Compound & Space group & Functional & Result \\
\hline
Na2Bi2O2SSe & No. 99 & r²SCAN+D4 & atomic volume 19 A^3/atom \\
CrAsS4 & No. 12 & DFT (r2SCAN) & total magnetic moment per atom 0.4 μB/atom \\